Q: What does PBEsol give for GaAl5N5As (R3)?
A: The static permittivity is 11.

Q: What does PBEsol give for KHCl2 (I4/mcm)?
A: The static permittivity is 8.

Task: estimate the PBEsol result for orthorhombic InSc3YN5 (Imm2) (remark: doubtful).
Answer: static permittivity 56

Task: estimate the r2SCAN result for hexagonal CaHOBr (P6_3mc) (at the lattice parameters of SrHOBr).
Answer: static permittivity 9

Task: estimate the PBEsol result for trigonal Ti2HfGeC4 (P3m1) (remark: doubtful).
Answer: static permittivity 28

Task: estimate the r2SCAN result for tetragonal BiIn2Pt4Ti4Sb (I-4) (+1.5% uniaxial deformation along [110]) (remark: doubtful).
Answer: static permittivity 26

Task: estimate the r2SCAN result for orthorhombic RbHS (Cmcm).
Answer: static permittivity 6

Q: What does r²SCAN+D4 give for LiLa2CuO2S2 (P-4m2) (+0.8% biaxial strain in the (100) plane)?
A: The static permittivity is 19.

Task: estimate the r2SCAN result for Rb3KNa4S4 (I4mm).
Answer: static permittivity 8

Q: What does r2SCAN give for orthorhombic Cd2BeO3 (Imm2) (remark: doubtful)?
A: The static permittivity is 15.

Q: What does PBEsol give for Li5H4F (R-3m)?
A: The static permittivity is 12.

Task: estimate the r2SCAN result for rhombohedral Zn2CdBeSe4 (R3m).
Answer: static permittivity 10